DFT results

1. LaCaPTe [R3m, No. 160]: SG4 elastic constant C13 38.32 GPa, elastic constant C33 82.36 GPa, elastic constant C44 41.10 GPa, Poisson's ratio (Hill average) 0.252, longitudinal speed of sound in a polycrystal 4.501 km/s, transverse speed of sound in a polycrystal 2.593 km/s
2. AlAu2Cu5 [I4/mmm, No. 139], fixed Cu5Zn2Al cell: r2SCAN mean distance to the nearest neighbour 2.511 Å, mean distance from the Au site to its 12 nearest neighbours 2.657 Å
3. Sc3Sb2Te [C2/c, No. 15]: PBEsol (remark: doubtful: it relaxed to a cell whose proportions differ from the given one's by over 8%) volume 24.5 Å³ per atom
4. W2Ru7Co [P3m1]: PBEsol net moment 0.04 μB per atom
5. Pb2SrBr6 [R-3m, No. 166]: r²SCAN+rVV10 density 5.097 g/cm³, mean distance to the nearest neighbour 3.045 Å, lattice constant a 4.469 Å, lattice constant c 55.47 Å, mean distance from the Sr site to its 6 nearest neighbours 3.034 Å
6. Xe [Fm-3m]: HSE06+D3 mean electron mass 0.45 electron masses
7. HgCu5 [P4/mmm]: HSE06 computed band gap 0.00 eV
8. WMoC [Pca21]: r2SCAN volume 12.5 Å³ per atom
9. Al5Pt2Nb [I4/mmm, No. 139]: revTPSS (remark: doubtful: it includes the strain energy of another functional's geometry) energy of formation -0.63 eV per atom
10. Ta2MgBa3S9 [P-3m1, No. 164]: MACE-MPA-0 (machine-learned potential) elastic constant C44 27.06 GPa, Poisson's ratio (Hill average) 0.276, longitudinal speed of sound in a polycrystal 4.378 km/s, transverse speed of sound in a polycrystal 2.434 km/s, elastic Debye temperature 279.9 K
11. AlInIr2Zr2 [P-6m2, No. 187]: r2SCAN volume 17.7 Å³ per atom
12. BeSnPBi [Cc, No. 9]: HSE06 elastic Debye temperature 287.0 K
13. VAuS2 [R-3m, No. 166], 15 GPa: rSCAN density of states within about 0.2 eV of the Fermi level 0.385 states/eV per atom, mean Fermi velocity 4.104 10⁵ m/s
14. Cs2Rb2AgAuP2 [C2], +3.6% shear strain between [010] and [100]: PBEsol computed band gap 0.94 eV
15. MnZr2S4 [Fd-3m, No. 227], (001)-layered antiferromagnetic order: HSE06 computed band gap 0.00 eV
16. SbNi2GaO6 [R3]: r2SCAN energy of formation -1.54 eV per atom